Calculated properties

HCHO adsorbate on Al-terminated γ-TiAl (110) by optB88-vdW//rev-vdW-DF2 (remark: the same calculation in rev-vdW-DF2 missed its lab check) => adsorption energy (negative if bound) -2.25 eV, formation energy (against CH4(g), H2O(g) and H2(g)) 0.01 eV
(0001)-oriented α-Al<sub>2</sub>O<sub>3</sub> with its surface hydroxylated to 15.3 bridging OH per nm², O atom (in Cl3HMoO; bonded to H and Mo; accepting an H bond from O) of the adsorbed product of the step O-MoCl4* + H2O → O-MoCl3(OH)* + HCl (earlier: MoCl5 binds at O-H and loses Cl as HCl), adsorbed at a surface density of 0.73 × 10¹⁴ per cm² by r²SCAN on r²SCAN+rVV10 geometries (remark: the product may have lower forms) => Bader charge of O (ground state) -1.13 e, Bader charge of O (with the core hole, counting its charge) -0.78 e, adsorbate's gain of Bader electrons with the core hole (which overstates the charge transfer) 0.20
CH<sub>2</sub>CO* + O* → CHCO* + OH* on Ru(10-15) by harmonic transition-state theory on r²SCAN+rVV10//rev-vdW-DF2 (remark: the same calculation in rev-vdW-DF2 missed its lab check on barriers; a lower path, on which other bonds change too, may exist) => log10 of the forward rate constant in s⁻¹ (200 °C, per site at unit coverages) -4.9, log10 of the forward rate constant in s⁻¹ (300 °C, per site at unit coverages) -1.7, log10 of the forward rate constant in s⁻¹ (400 °C, per site at unit coverages) 0.5, log10 of the backward rate constant in s⁻¹ (300 °C, per site at unit coverages) -2.5
amorphous InGaZnO<sub>4</sub> with a low mass density of 5.24 g cm⁻³, In atom (bonded to 5 O; 3.75 Å from the defect) at an O vacancy (charge 0; the missing O was bonded to 2 Ga and 1 Zn; nearest metals Zn at 1.4 Å, Ga at 1.7 Å, Ga at 2.8 Å, Ga at 3.6 Å and In at 3.7 Å) by HSE06 on r²SCAN geometries (remark: such values missed their lab check, which had only other elements; a learned potential made the glass) => quadrupole coupling C_Q of ¹¹⁵In 233 MHz
polar o-phase of HfO<sub>2</sub> (Pca2₁), film orientation (001), biaxial strain 0%, switching mode uniform, path via Pbcm with O through the cation planes by RPA@r²SCAN on r²SCAN+rVV10 geometries (remark: not checked against measurements) => switching barrier 181.5 meV per formula unit
(2×1)-reconstructed Si(100) carrying one F on every dimer atom, etch step (*Si)2GeF2 + HF(g) → (*Si)GeF3 + *SiH (HF breaking the Ge-Si back bond; once the site has reacted with 1 F2; Ge in place of the reacting Si atom), 1.18 nm² surface cell by RPBE//r²SCAN+rVV10 (remark: not checked against measurements) => adsorption energy before reaction (negative if bound) 0.08 eV, reaction energy (from the separated reactants to the product) 0.18 eV
F2 adsorbed on bare Cu(111), coverage 1.14 per nm², reacted: split into 2 × F (on Cu), 1 F-F bond opened by vdW-DF2 => shortest bond from adsorbate F to surface Cu 2.07 Å
alpha-AlLuB<sub>4</sub>, after r2SCAN structural relaxation, unit cell with c < a < b by PBEsol + Boltzmann transport with a constant relaxation time (remark: the same calculation in r2SCAN missed its lab check on Hall coefficients for a constant mean free path; the mean Hall coefficient's sign depends on the scattering that is assumed; so anisotropic that a polycrystal's value can lie far from the mean) => ordinary weak-field Hall coefficient at 295 K (negative if electron-like) (field along a) 4.04 ×10⁻¹⁰ m³/C, ordinary weak-field Hall coefficient at 295 K (negative if electron-like) (field along b) -2.17 ×10⁻¹⁰ m³/C, ordinary weak-field Hall coefficient at 295 K (negative if electron-like) (field along c) -8.45 ×10⁻¹⁰ m³/C, ordinary weak-field Hall coefficient at 295 K (negative if electron-like) (averaged over directions) -2.19 ×10⁻¹⁰ m³/C
Pt (space group #225), substrate-free layer, 0.78 nm thick, parallel to the (100) plane, 4 ML thick by PBEsol (remark: this method missed its lab check on elements' work functions) => work function 5.77 eV
TiN (space group Fm-3m), randomly placed Cl atoms on N sites, 12.0 per 100 lattice sites, or 24% of the N sites by PBEsol => root-mean-square displacement of the atoms from their lattice sites 0.29 Å, largest principal strain against the perfect crystal at equal volume (in any cell, uncertain by up to 2 points) 2.6 %
gaseous SF4, name: sulfur tetrafluoride by ωB97M-V//ωB97X-D3(BJ) => adiabatic ionization energy 11.73 eV, adiabatic electron affinity 1.49 eV
densified glassy SiO<sub>2</sub>, one H2O molecule, in the ring of 7 Si and 7 O forming one cell's limiting constriction, whose centre lies 2.16 Å from the nearest atom of the undistorted network, shortest contact 1.87 Å for H···O by transition-state theory on r²SCAN+rVV10 (remark: not checked against measurements; the glass is a bond-switching model; may hold only below about 10^5 Pa; a lower path may be missing; uncertain by an order of magnitude or more; a real film may be far more permeable) => log10 of the permeability in mol/(m s Pa) (that cell's, dilute gas, 25 °C) -28.1
Ta<sub>5</sub>Sb<sub>4</sub> (space group #87), at the r2SCAN equilibrium geometry by HSE06 + Boltzmann transport with a constant mean free path (remark: the same calculation in r2SCAN missed its lab check; a component's sign depends on the scattering that is assumed) => ordinary weak-field Hall coefficient at 295 K (negative if electron-like) (field along a) 0.659 ×10⁻¹⁰ m³/C, ordinary weak-field Hall coefficient at 295 K (negative if electron-like) (field along c) -16.1 ×10⁻¹⁰ m³/C, ordinary weak-field Hall coefficient at 295 K (negative if electron-like) (averaged over directions) -4.93 ×10⁻¹⁰ m³/C
reactant complex of the gas-phase silylation Ni(tmeda)Cl2 + Si2H6 → Ni(tmeda)(SiH3)Cl + SiH3Cl, triplet; tmeda: tetramethylethylenediamine by PW6B95-D3(BJ)//ωB97X-D3(BJ) (ωB97X-V for some structures) (remark: not checked against measurements) => enthalpy at 298 K relative to the separated reactants -31.2 kJ/mol
unsupported 8-cation-layer (011) slab cleaved from ferroelectric o-ZrO<sub>2</sub> (Pca21), polar c axis, 38 Å² surface cell with 2 H<sub>2</sub>O adsorbed per face and 1 H⁺ moved from the P+ face to the P− face by r²SCAN+rVV10 (remark: the same calculation in HSE06 missed its lab check; sensitive to the arrangement of H; the k-mesh can miss a band edge) => ionisation energy (from the bulk band edge, polarization's positive face) 7.31 eV, ionisation energy (from the bulk band edge, polarization's negative face) 6.18 eV
gas-phase reaction MoF5(hmds) → MoF5 + hmds, hmds: bis(trimethylsilyl)amido by a collision-limit estimate on PBE0-D3(BJ) (remark: not checked against measurements) => log10 of an upper bound on the high-pressure rate constant in s⁻¹ (200 °C) -3.3, log10 of an upper bound on the high-pressure rate constant in s⁻¹ (300 °C) 1.1, log10 of an upper bound on the high-pressure rate constant in s⁻¹ (400 °C) 4.1
the reaction SiCl2I* → SiCl2* + I* on Ru/Si-terminated CsCl-type RuSi(110) by rev-vdW-DF2 (remark: not checked against measurements) => reaction energy (each species adsorbed separately) -0.17 eV
gas-phase silylation ScCp2Cl + SiH4 → Sc(SiH3)Cp2 + HCl by r²SCAN-D4//ωB97X-D3(BJ) (remark: not checked against measurements; the saddle lies below the separated products) => activation enthalpy at 298 K (from separated reactants, singlet path) 149.9 kJ/mol
bare W(110) surface, surface W atom (bonded to 10 W, and to N of the adsorbate; 0.1 Å above the adsorbate-free surface's top heavy atom; one of 3 alike) beside the adsorbed product of the step Hf(NMe2)4 → Hf(NMe2)3* + NMe2*, adsorbed at a surface density of 0.88 × 10¹⁴ per cm² by PBEsol ΔSCF on r²SCAN+rVV10 geometries (remark: its lab check passed, but had no case like this; the product may have lower forms) => core-level W 4f7/2 binding energy (from the Fermi level, calibrated to one measured line) 31.22 eV, core-level W 4f7/2 binding-energy shift (relative to the substrate's own line) -0.17 eV
Ta(110) with 4.9 Cl per nm² on its terrace, etch step *TaCl3 + *Cl → TaCl4(g) (the Ta is an adatom, and takes Cl from the terrace), 1.23 nm² cell by transition-state theory on rev-vdW-DF2//r²SCAN+rVV10 (remark: not checked against measurements; a higher saddle may lie on the way; the products lie above the transition state) => log10 of the rate constant of crossing the barrier in s⁻¹ (25 °C) 5.4, log10 of the rate constant of crossing the barrier in s⁻¹ (250 °C) 8.4, log10 of the rate constant of crossing the barrier in s⁻¹ (600 °C) 10.0
β-Si<sub>3</sub>N<sub>4</sub>(0001) surface with 6.0 NH<sub>2</sub> groups and 6.0 NH groups per nm², etch step (*N)SnF3 + H2O(g) → *NH + SnF3(OH)(g) (H2O breaking the last Sn-N back bond; once the site has reacted with 2 HF; Sn in place of the reacting Si atom; the site also has a dative bond to *NH; the site also has a dative bond to *NH2), 1.50 nm² surface cell by r²SCAN+rVV10 => length of the new N-H bond in the product 1.02 Å
MoH(CO) on Mo(110) by rev-vdW-DF2 => Mo-H bond length within the adsorbate 1.93 Å
the gas-phase abstraction Ga(CH3)3 + CH3 → Ga(CH2)(CH3)2 + CH4 by PW6B95-D3(BJ)//ωB97X-D3(BJ) => reaction enthalpy at 298 K -25.5 kJ/mol
gaseous PtOBr2⁻, doublet, anion of: dibromooxoplatinum by ωB97X-D3(BJ) => Pt-O distance 1.794 Å, Pt-Br distance (center to ligand) 2.421 Å, Br-Pt-Br angle 158 degrees, Br-Pt-O angle 101 degrees
host O atom near the interface of a-Al<sub>2</sub>O<sub>3</sub> on a-InGaZnO<sub>4</sub>, 3.2 Å into the amorphous Al2O3 from interface 1, total charge +1, reaction: O-H → H on another O, sought towards the channel's middle by r2SCAN (remark: one path at one site in one model; not checked against measurements) => forward barrier 0.83 eV
AlN (space group P63mc), interstitial He at the prismatic stacking fault on (11-20), with a shift of 1/2[1-101], charge 0 by r2SCAN => Bader charge of He (on the lowest site in the fault) -0.07 e, distance from He to its nearest atom (on the lowest site in the fault) 2.198 Å, Bader charge of He (far from the fault) -0.11 e, distance from He to its nearest atom (far from the fault) 1.994 Å, relaxation volume (far from the fault) 3.2 Å³
Al<sub>5</sub>Ni<sub>2</sub>Zr (space group #139), (100) surface orientation, in-plane transport direction orthogonal to [010], no grain boundaries, purely diffuse surface scattering by r²SCAN + a Boltzmann size-effect model (remark: not checked against measurements; its bulk resistivity comes from a calculation that missed its lab check) => thin-film resistivity at 295 K (5 nm thick) 67.0 μΩ cm, thin-film resistivity at 295 K (10 nm thick) 47.8 μΩ cm, thin-film resistivity at 295 K (20 nm thick) 37.2 μΩ cm
CH<sub>2</sub>OH adsorbed on NiAl(110) exposing both Al and Ni atoms by rev-vdW-DF2 (remark: this method missed its lab check) => formation energy (against CH4(g), H2O(g) and H2(g)) 1.30 eV
Ir(cyclo[CCH2CH2CHCHCH2CH2CH])(MeCp) adsorbed on Ir(111) by optB88-vdW//rev-vdW-DF2 (remark: the same calculation in rev-vdW-DF2 missed its lab check) => formation energy (against Ir(s), CH4(g) and H2(g)) 11.40 eV
CuAu-I AlGaAs<sub>2</sub>, Sb<sub>Ga</sub> center, ordered alloy by r2SCAN => Bader charge of the Sb atom (defect charge +2) 0.60 e, Bader charge of the Sb atom (defect charge +1) 0.60 e, Bader charge of the Sb atom (defect charge 0) 0.59 e
Cu<sub>2</sub>MgLa<sub>2</sub> (space group #127), at the r2SCAN equilibrium geometry by HSE06 => mean Fermi velocity 3.92 ×10⁵ m/s
electron-impact ion-pair formation from gas-phase Ni(CO)<sub>2</sub>(PH<sub>3</sub>) producing Ni(CO)<sub>2</sub>⁻ and PH<sub>3</sub>⁺ by ωB97M-V//ωB97X-D3(BJ) (remark: not checked against measurements; the double hybrid and the other functionals disagree) => thermochemical threshold energy at 0 K 10.46 eV